Simulation summary

compound; case; theory; remark; (0/-1) charge transition level above the VBM of Si0.25Ge0.75 [eV]
a Ge dangling bond (backed by two Ge and one Si) with B in place of the Ge near the interface of SiO2 on relaxed Si0.25Ge0.75(001); 0.5 Å into the Si0.25Ge0.75 from interface 2; HISS; "one site in one model; the same calculation in HSE06 missed its lab check"; 0.73